Crystal	Method	Remark	Thermodynamic threshold energy at 0 K [eV]
RhCl(CO)⁻ formation through loss of neutral CO in DEA to gaseous RhCl(CO)2	CCSD(T)//ωB97X-D3(BJ)	not checked against measurements	-0.99
NiO⁻ + F dissociation channel of electron attachment to an isolated NiOF molecule	ωB97M-V//ωB97X-D3(BJ)	not checked against measurements; a ground state's spin is unsure	3.13
gas-phase dissociative ionization e⁻ + Rh(C5Me5) → Rh⁺ + C5Me5 + 2 e⁻	r²SCAN-D4//ωB97X-D3(BJ)	not checked against measurements; an atom's spin-orbit lowering may be too small	10.61
gas-phase ion-pair formation e⁻ + CoCl2(OMe2) → CoCl(OMe2)⁺ + Cl⁻ + e⁻	PBE0-D3(BJ)//ωB97X-D3(BJ)	not checked against measurements	7.38
O⁻ + NF⁺ ion-pair channel of gas-phase FNO under electron impact	CCSD(T)//ωB97X-D3(BJ)	not checked against measurements	16.54
gas-phase dissociative ionization e⁻ + ZnEt(NHMe) → ZnEt + NHMe⁺ (rearranged) + 2 e⁻	ωB97M-V//ωB97X-D3(BJ)	not checked against measurements	9.12
MoF(NH2)⁻ + F dissociation channel of electron attachment to an isolated MoF2(NH2) molecule	CCSD(T)//ωB97X-D3(BJ)	not checked against measurements; a ground state's spin is unsure	4.63
the gas-phase dissociative ionization e⁻ + AlMe2(NH2) → AlMe2⁺ + NH2 + 2 e⁻	PBE0-D3(BJ)//ωB97X-D3(BJ)	not checked against measurements	10.67